First-principles data

- 2H-aluminum nitride, W atom occupying an Al lattice site (W_Al), charge +1, spin 1, about C3v symmetry, nucleus: Al with 4 N at 1.86 to 1.92 Å, 2.96 Å from the atom with the most spin, mean of 3 alike: r2SCAN on HSE06 geometries (remark: the isotropic part lacks core polarization) isotropic ²⁷Al hyperfine coupling a 18.8 MHz, axial ²⁷Al hyperfine coupling b (A∥ = a + 2b) 0.84 MHz